{"formula": "gaseous RhCp(NCMe)⁻", "case": "doublet, anion of: (acetonitrile)(cyclopentadienyl)rhodium", "xc": "ωB97X-D3(BJ)", "Hirshfeld charge on the Rh atom [e]": 0.16, "Hirshfeld spin population on the Rh atom": 0.80, "Hirshfeld spin population on the cyclopentadienyl ligand": 0.15, "Hirshfeld spin population on the acetonitrile ligand": 0.05}